DFT results

With LAK on r2SCAN geometries, we obtain for an O atom (neighbours Ga at 1.85 Å (which has 4 O), Ga at 1.91 Å (3 O), Ga at 1.92 Å (4 O); 2.61 Å from the defect) at interstitial H (charge -1; as H on metal; nearest metals Ga at 1.5 Å, Ga at 2.2 Å, Ga at 2.7 Å, Ga at 2.8 Å and Ga at 2.9 Å) in amorphous Ga2O3 (remark: such values missed their lab check; a learned potential made the glass; usually not the lowest form at this charge) a ¹⁷O NMR quadrupolar coupling parameter C_Q of 5.53 MHz and an asymmetry parameter η of the electric field gradient tensor of 0.65.

With optB86b-vdW on r2SCAN geometries, we obtain for Mn on C's site in NbC in Fm-3m (remark: not checked against measurements) a dissolution energy of Mn with bulk Mn and diamond as reference states of 4.24 eV.

Calculations on the C_N-V_N associate in beta-silicon nitride in #176 (at N sites with 3 Si neighbors (average 1.73 Å) and 3 Si neighbors (average 1.74 Å), spin moment 1 μB in the +1 charge state and 0 μB in the 0 charge state, with the +1 charge state in a metastable structure) with DD-r2SCAN (remark: one charge is never the lowest (negative U); one vibration describes it poorly; such barriers missed their lab check, and real ones can be far lower) yield a classical barrier to hole trapping by the defect in charge state 0, from configuration-coordinate curves of 0.17 eV and a Marcus activation energy for hole capture by the defect in charge state 0 of 0.06 eV.

Calculations on the Al_Zr-W_Hf associate in HZO in #7 (polar orthorhombic phase, Hf and Zr in alternate (001) planes, charge -2, spin 3/2, about C1 symmetry, nucleus: O with 1 Hf at 2.10 Å, 1 W at 2.10 Å and 1 Zr at 2.11 Å, 2.1 Å from the atom with the most spin) with r2SCAN on HSE06 geometries (remark: the sign means little, as η is near 1) yield an electric quadrupole interaction constant eQV_zz/h of O-17 of -2.05 MHz.

Calculations on the reaction NiCp(NO)(g) + 5/2 N2H4(g) → Ni(s) + 5 HCN(g) + 5 H2(g) + NO(g) with ωB97M-V with measured sublimation enthalpies (remark: this method missed its lab check) yield a ΔHr at 298 K of 3.11 eV.

Calculations on the Ga_Zr-V_O associate in monoclinic zirconia in #14 (charge +2, spin 1/2, on the O site with 3 Zr at a mean 2.09 Å, about C1 symmetry, nucleus: Zr with 7 O at 2.04 to 2.30 Å, 4.47 Å from the atom with the most spin) with DD-PBE0 on HSE06 geometries yield a CQ(⁹¹Zr) of -25.1 MHz and a local spin population from Voronoi analysis of 0.001 electrons.

With DFT-PBEsol, we obtain for the band of the symmetric Mo-F stretch of F bonded to Mo (one mode per cell) at the reacting site after the step O-MoF5* + H2O → O-MoF4(OH)* + HF (earlier: MoF6 binds at O-H and loses F as HF) on hydroxylated m-HfO2(-111) with 2.3 terminal and 2.3 bridging OH groups per nm² (A_cell = 1.3 nm²) (remark: other bonds also changed, which the equation doesn't show; the product may have lower forms) a ⟨d⟩ of the stretching bonds of 1.859 Å.

With harmonic transition-state theory on rev-vdW-DF2, we obtain for the surface reaction Pt(acac)2(ads) + O(ads) → Pt(CH3C(O)CHC(CH2)O)(acac)(ads) + OH(ads) on Pt(111) (acac: acetylacetonate) (remark: this method missed its lab check on barriers; the barrier may be too low, as DFT didn't follow the whole path) a log10 of the site-normalized forward rate constant in s⁻¹ at unit coverages, 200 °C of 4.3, a log10 of the site-normalized forward rate constant in s⁻¹ at unit coverages, 300 °C of 5.7, a log10 of the site-normalized forward rate constant in s⁻¹ at unit coverages, 400 °C of 6.7 and a log10 of the backward rate constant in site⁻¹ s⁻¹ at 300 °C and unit coverages of 3.9.

Calculations on a suspended (0001)-oriented film, 1.78 nm in thickness, of rhenium in #194 (8-layer slab) with RPBE on rescaled r2SCAN geometries (remark: this method missed its lab check on elements' work functions) yield a work function of 4.74 eV.

With rev-vdW-DF2, we obtain for phosphorus substituting for aluminum at the coincidence interface of NiAl(110) with two graphene layers (1 solute atom/1.04 nm², supercell matching 9:20 surface cells, rotation θ = 30°, ε(graphene) = 0.8%, -1.2%) (remark: not checked against measurements; an idealized interface, with no sites tried inside the graphene) a segregation energy at the most stable site, relative to a substitutional site in bulk NiAl (negative = favorable segregation) of -0.98 eV.

With ωB97M-V/SMD//B3LYP-D4, we obtain for aqueous Y-O scission with HF2⁻ as the etching species (YF2(H2O)-OY(OH)2(H2O) cluster for Y2O3) (1 M etchant, 3 more waters treated explicitly, bond from the metal to the incoming group forms first) (remark: this method missed its lab check; another path, with a much lower barrier, may be taken instead; the metal has fewer neighbors than in many solids, so may react far more easily than its film; the metal may hold too few waters; ωB97M-V's barriers on metals are below measured ones; forms with a further bridge, which can be much lower, were left out) a ΔG‡(25 °C, largest rise from reactants or any earlier minimum) of 28.6 kJ/mol and a log10 of the Eyring rate constant per bond (s⁻¹) at 25 °C and 1 M etchant of 7.8.

Calculations on the Zr_Sc-V_O associate in cubic scandium oxide (q = +1, 6-fold coordinated Sc site, host Sc–O bond lengths 2.08–2.16 Å) with DFT-r2SCAN yield a net Bader charge of one oxygen atom located 4.1 Å from the centre of the defect of -1.38 e and a net Bader charge of one oxygen atom located 4.2 Å from the centre of the defect of -1.39 e.